Compound, Symmetry, System, Theory, Remark, Result
F6InV, Fm-3m, -, DFT (r2SCAN), "doubtful: the average over energy may be far from the value at the Fermi level itself, and can even change the other way", density of states within about 0.2 eV of the Fermi energy 1.010 states/eV per atom
MgCu2-type Al2Sc, -, on the lattice of UAl2, AM05, -, density of states within about 0.2 eV of the Fermi energy 0.637 states/eV per atom
ordered Ti2IrSi1.5Ge0.5, Amm2, -, WC, -, density of states within about 0.2 eV of the Fermi energy 0.545 states/eV per atom
PrRhSi, P4/nmm, on the lattice of PrCoSi, PBEsol+SOC, -, density of states within about 0.2 eV of the Fermi energy 2.324 states/eV per atom; highest spin magnetic moment among all atomic sites 1.889 μ_B; magnitude of the largest atomic orbital magnetic moment 1.542 μ_B
Ni7Al2, P-3m1, -, DFT-PBEsol, -, density of states within about 0.2 eV of the Fermi energy 0.883 states/eV per atom
Cr2Ru, P-3m1, -, vdW-DF, doubtful, density of states within about 0.2 eV of the Fermi energy 1.092 states/eV per atom; spin polarization near the Fermi level 72.59 %; highest spin magnetic moment among all atomic sites 1.821 μ_B
As2In3Sb, P-3m1, -, WC, -, density of states within about 0.2 eV of the Fermi energy 0.489 states/eV per atom
Ag5Al2, I4/mmm, -, MS0, -, density of states within about 0.2 eV of the Fermi energy 0.233 states/eV per atom
C5Si3W2, Imm2, -1.5% uniaxial strain along [010], DFT (r2SCAN), -, "density of states within about 0.2 eV of the Fermi energy 0.371 states/eV per atom; ΔE vs. the undeformed cell 2.481 meV per atom; σ (uniaxial, tension positive) -4.607 GPa"
K2ZnCoH6, P-3m1, -, DFT-PBEsol, -, density of states within about 0.2 eV of the Fermi energy 0.279 states/eV per atom; spin polarization near the Fermi level 20.73 %; arithmetic mean of the Voigt and Reuss shear moduli 18.45 GPa; aggregate Young's modulus Y (VRH) 45.70 GPa; elastic stiffness coefficient c11 41.91 GPa; elastic stiffness coefficient c12 15.45 GPa
ordered RhPdSb0.5As0.5, P4mm, -, BLYP, -, density of states within about 0.2 eV of the Fermi energy 0.151 states/eV per atom
AlGa2, I4/mmm, on the lattice of InGa2, DFT (LDA), -, density of states within about 0.2 eV of the Fermi energy 0.423 states/eV per atom
1T-titanium diselenide, P-3m1, +1.5% uniaxial strain along [11-20], MGGAC, -, density of states within about 0.2 eV of the Fermi energy 0.126 states/eV per atom
CrTl, Fd-3m, -, WC, -, density of states within about 0.2 eV of the Fermi energy 0.571 states/eV per atom; mean magnitude of the group velocity on the Fermi surface 6.339 10⁵ m/s; highest spin magnetic moment among all atomic sites 3.405 μ_B
Ag2AlAuSc4, R-3m, -, HSEsol+SOC, -, density of states within about 0.2 eV of the Fermi energy 0.520 states/eV per atom
Ag3Co3Mo2, Amm2, on the lattice of Mo2Ru3Co3, TM, -, density of states within about 0.2 eV of the Fermi energy 1.066 states/eV per atom
AgAl3Ga3Sr, P4mm, -, N12-SX, doubtful, density of states within about 0.2 eV of the Fermi energy 0.195 states/eV per atom
ordered GeS0.5Se1.5, -, two-dimensional crystal, DFT-PBEsol, -, density of states within about 0.2 eV of the Fermi energy 0.268 states/eV per atom
AuBi4Pd5, Immm, -, DFT-PBEsol, -, density of states within about 0.2 eV of the Fermi energy 0.453 states/eV per atom
GeNTi2, P63/mmc, +6.75% shear strain between [0001] and [1-100], OFR2, -, density of states within about 0.2 eV of the Fermi energy 0.526 states/eV per atom; ΔE vs. the undeformed cell 22.74 meV per atom; shear stress 8.502 GPa
Ag3Cu3La2Sr, P-62m, "+1.6% uniaxial strain along [11-20], other dimensions held", DFT (r2SCAN), -, "density of states within about 0.2 eV of the Fermi energy 0.632 states/eV per atom; ΔE vs. the undeformed cell 1.637 meV per atom; σ (uniaxial, tension positive) 1.409 GPa"
Co5Pd, P-3m1, -, LDA (VWN), -, density of states within about 0.2 eV of the Fermi energy 1.125 states/eV per atom; spin polarization near the Fermi level -69.65 %; highest spin magnetic moment among all atomic sites 1.733 μ_B
CoFe6, R-3m, at 1.5 GPa, rVV10, -, density of states within about 0.2 eV of the Fermi energy 0.863 states/eV per atom; spin polarization near the Fermi level 37.09 %; highest spin magnetic moment among all atomic sites 2.519 μ_B; spin-orbit-induced magnetic anisotropy energy (positive for an easy axis) 0.003 meV per atom; magneto-crystalline anisotropy energy (MAE) per volume (positive values favour an easy axis) 0.040 MJ/m³; local orbital moment on the most magnetic species 0.049 μ_B
CoPb, C2/m, -, DFT (r2SCAN), -, density of states within about 0.2 eV of the Fermi energy 0.722 states/eV per atom
Ag5Cr, Cmmm, -, TM, -, density of states within about 0.2 eV of the Fermi energy 0.346 states/eV per atom; spin polarization near the Fermi level -10.91 %; highest spin magnetic moment among all atomic sites 3.826 μ_B
BaN2Zr, R-3m, +1.6% biaxial strain in the (10-10) plane, optB88-vdW, "doubtful: the average over energy may be far from the value at the Fermi level itself, and can even change the other way", density of states within about 0.2 eV of the Fermi energy 0.144 states/eV per atom
IrMoSi, P-62m, -, DFT (r2SCAN), -, density of states within about 0.2 eV of the Fermi energy 0.825 states/eV per atom
Nb3V, Cmcm, -, DFT (r2SCAN), -, density of states within about 0.2 eV of the Fermi energy 1.419 states/eV per atom
AlNi6Ti, Pmm2, on the lattice of TiCu6Al, hybrid DFT (HSE06), -, density of states within about 0.2 eV of the Fermi energy 0.339 states/eV per atom
Cu7Tl, Fm-3m, -, DFT (r2SCAN), -, density of states within about 0.2 eV of the Fermi energy 0.232 states/eV per atom
CoInNiSb, Pmma, +1.5% biaxial strain in the (100) plane, DFT (LDA), -, density of states within about 0.2 eV of the Fermi energy 0.772 states/eV per atom; spin polarization near the Fermi level -38.85 %; highest spin magnetic moment among all atomic sites 0.599 μ_B; ΔE vs. the undeformed cell 1.396 meV per atom; average in-plane stress (tensile positive) 1.238 GPa
MgScZn, P4/nmm, -, r2SCAN+rVV10, -, density of states within about 0.2 eV of the Fermi energy 0.707 states/eV per atom